First-principles data

Iron replacing silicon in 4H-SiC in P63mc (4H polytype, charge -1, spin 5/2, on the hexagonal site of Si, about C3v symmetry, nucleus: C with 4 Si at 1.88 to 1.89 Å, 4.76 Å from the atom with the most spin, mean of 3 alike) was studied in r2SCAN on HSE06 geometries (remark: in a test radical the isotropic part was over 25% off the all-electron value), where its A_iso(¹³C) equals 2.46 MHz and its dipolar part of the ¹³C hyperfine interaction, (A∥ − A_iso)/2 equals 0.48 MHz.

SiH2(NEt2)2 adsorbed on hydroxylated monoclinic ZrO2(-111), with 4.5 bridging OH per nm² (coverage 0.75 per nm², intact) was studied in ωB97M-V//r2SCAN+rVV10 (remark: not checked against measurements; a bond of the surface opens), where its adsorption energy E_ads (negative = exothermic) equals -1.94 eV.

Within r2SCAN+rVV10, a tetragonal PbTiO3(001) film (space group P4mm) between two short-circuited IrO2-terminated SrIrO3(001) electrodes (17 cation planes thick, ending in PbO, cubic perovskite SrIrO3 strained to fit the film, abrupt single-domain model, planes counted from the interface that the polarization points away from) (remark: not checked against measurements) is found to have a Bader charge averaged over the cations in cation plane 7 of 1.43 e, a Bader charge averaged over the cations in cation plane 8 of 2.30 e, a Bader charge averaged over the cations in cation plane 9 of 1.43 e, a Bader charge averaged over the cations in cation plane 10 of 2.30 e, a Bader charge averaged over the cations in cation plane 11 of 1.43 e and a Bader charge averaged over the cations in cation plane 12 of 2.30 e.

AlMe2Cl adsorbed on bare monoclinic HfO2(001) (coverage 0.95 per nm², intact) was studied in r2SCAN+rVV10 (remark: not checked against measurements; counts from the monomer, though the vapour can be largely dimers; the surface is metastable, as it has a lower form; a bond of the surface opens), where its adsorption energy E_ads (negative = exothermic) equals -3.39 eV.

An O atom (bonded to 3 In and 1 Zn; 3.12 Å from the defect) at an O vacancy holding one H (charge -1; as H on metal; the missing O was bonded to 1 In and 2 Zn; nearest metals Zn at 1.9 Å, Zn at 2.2 Å, In at 2.4 Å, In at 2.8 Å and Zn at 3.1 Å) in amorphous In-Ga-Zn oxide (In:Ga:Zn = 2:1:3) was studied in r²SCAN (remark: such values missed their lab check; a learned potential made the glass; it may ionize in a larger cell; metals trap two of the electrons, and in HSE06 such forms are almost never as stable as charge +1), where its ¹⁷O quadrupole coupling constant (C_Q) equals 2.58 MHz and its η_Q equals 0.20.

pyrrole adsorbed on α-quartz SiO2(0001) with 9.7 geminal silanols per nm² (coverage 0.70 per nm², intact) was studied in r2SCAN+rVV10, where its distortion energy of the surface on adsorption equals 0.27 eV, its adsorbate strain energy (distortion/interaction analysis) equals 0.01 eV, its adsorbate-slab interaction energy, excluding deformation energies equals -0.79 eV and its non-local dispersion part of the adsorption energy equals -0.22 eV.

Within r²SCAN, an In atom (with a share of the trapped electrons; neighbours O at 2.21, 2.28, 2.32, 2.33 and 2.36 Å; nearest metal Ga at 3.23 Å; 1.97 Å from the defect) at an O vacancy (charge 0; the missing O was bonded to 3 In and 1 Zn; nearest metals In at 1.9 Å, In at 2.0 Å, In at 2.4 Å, Zn at 2.7 Å and Ga at 3.6 Å) in a-InGaZnO (In:Ga:Zn = 4:1:1) (remark: such values missed their lab check, which had only other elements; a learned potential made the glass; it may ionize in a larger cell; the sign means little, as η is near 1) is found to have a nuclear quadrupole interaction constant C_Q(¹¹⁵In) of -105 MHz and a η_Q of 0.98.

the attack of HF(aq) that breaks the Si–N bond of Si(NHSiH3)2(NH2)-NH2 (a cluster representing silicon nitride) (3 further explicit waters, etchant at 1 mol/L, associative path) was studied in LC-ωPBE-D3(BJ)/SMD//B3LYP-D4 (remark: this method missed its lab check), where its Gibbs energy change ΔG for forming the prereaction complex from the separated reactants at 25 °C equals -7.2 kJ mol⁻¹, its ΔG_TS1 relative to the sum of the isolated reactants (Si–F bond making, T = 25 °C) equals 13.9 kJ mol⁻¹, its G_rel of the 1st intermediate (adduct, T = 25 °C, referenced to separated reactants) equals -48.0 kJ mol⁻¹, its Gibbs energy ΔG of the 2nd intermediate (addition complex) relative to the infinitely separated reactants at 25 °C equals -45.3 kJ mol⁻¹, its ΔG‡(TS2) with respect to the separated reactants for Si–N bond scission at 25 °C equals -21.6 kJ mol⁻¹ and its G(product complex) − G(separated reactants) at 25 °C equals -87.7 kJ mol⁻¹.

Within RPBE + dilute-defect thermodynamics, an aluminum-on-rhodium antisite in RhAl in Pm-3m (remark: not checked against measurements) is found to have an E_f^eff (300 °C, stoichiometric) of 2.79 eV, an apparent activation energy of defect formation at 300 °C for a 0.2 at.% Al excess of 1.28 eV and an apparent activation energy of defect formation at 300 °C for a 0.2 at.% Rh excess of 4.31 eV.

V2B3 in Cmcm was studied in RPBE (remark: not checked against measurements), where its ρλ along the a axis at constant λ equals 10.6 ×10⁻¹⁶ Ω m², its product of bulk resistivity and electron mean free path for current along b, with constant mean free path equals 13.3 ×10⁻¹⁶ Ω m², its ρ₀λ product along c (constant mean free path approximation) equals 8.11 ×10⁻¹⁶ Ω m² and its orientation-averaged ρ₀λ figure of merit in the constant-mean-free-path approximation equals 10.3 ×10⁻¹⁶ Ω m².

Within r2SCAN + Boltzmann transport with electron-phonon scattering, C15 TaV2 (remark: this method missed its lab check on Hall coefficients for a constant mean free path; the mean free path is too short for Boltzmann transport to be reliable) is found to have an ordinary R_H (295 K, B → 0) of 4.18 ×10⁻¹⁰ m³/C and a phonon-limited μ_H(295 K) of 3.5 cm²/(V s).

the gas-phase reaction MoO2Cl2 + C6H5OH → MoO(OC6H5)(OH)Cl2 (second reactant: a molecular model of a phenolic hydroxyl; surface modeled: an oxidised carbon mask, or a resist) was studied in ωB97X-D3(BJ), where its ΔS‡(298 K, 1 bar) relative to separated reactants on the singlet surface equals -179.1 J/(mol K) and its ΔZPVE from the separated reactants to the singlet TS equals -8.4 kJ mol⁻¹.

the bond scission of adsorbed COH that gives CO* and H* on ruthenium (10-11) was studied in harmonic transition-state theory on r2SCAN+rVV10//rev-vdW-DF2 (remark: the same calculation in rev-vdW-DF2 missed its lab check on barriers), where its log₁₀ of the forward rate constant k_f (s⁻¹) at 200 °C equals 4.1, its log₁₀ of the forward rate constant k_f (s⁻¹) at 300 °C equals 5.7, its log₁₀ of the forward rate constant k_f (s⁻¹) at 400 °C equals 6.8 and its lg(k_rev/s⁻¹) at 300 °C, site-normalised, unit coverages equals -0.9.

Within LC-ωPBE-D3(BJ)/SMD//B3LYP-D4, the aqueous-phase oxidation of SiH2F-GeH3 (a cluster representing SiGe) at the Si-Ge bond by the HO2⁻ ion (3 further explicit waters, etchant at 1 mol/L, multistep oxidation) (remark: this method missed its lab check; another path, with a much lower barrier, may be taken instead; ωB97M-V's barriers for Ge and SiGe are far above those from measured etch rates) is found to have a Gibbs free energy barrier at 25 °C (largest rise from the reactants or any preceding minimum) of 55.1 kJ mol⁻¹ and a log10 k (Eyring, per bond, k in s⁻¹, 25 °C, 1 M etchant) of 3.1.

the gas-phase dissociative ionization e⁻ + SiH2(OtBu) → SiH(OtBu)⁺ + H + 2 e⁻ was studied in PBE0-D3(BJ)//ωB97X-D3(BJ) (remark: not checked against measurements), where its thermochemical threshold E_th(0 K) equals 10.29 eV.

Within r²SCAN, a freestanding NW (wire axis ∥ [110], D = 0.43 nm) of TaAs in I41md (4 atoms per repeat, as Ta2As2) (remark: this method missed its lab check on elements' work functions; magnetic here, unlike the bulk, perhaps spuriously) is found to have a Φ of 4.52 eV.